First-principles data

Calculations on Ba2CaMgC4O12 (space group Pm) with r²SCAN yield a mean distance from the Mg site to its 7 nearest neighbours of 2.300 Å.